bare (110)-oriented tantalum surface, surface Ta atom (bonded to H and 10 Ta, and to C and Si of the adsorbate; 0.2 Å above the adsorbate-free surface's top heavy atom) beside reacted SiHMe3 (split into C3H9Si (on Ta) and H (on Ta)), 0.81 nm⁻² coverage by RPBE ΔSCF on r²SCAN+rVV10 geometries (remark: its lab check passed, but had no case like this; other products may be lower) → binding energy of the Ta 4f7/2 photoemission line (zero at the Fermi level, calibrated using one measured line) 22.08 eV, Ta 4f7/2 binding energy shift relative to the substrate peak 0.51 eV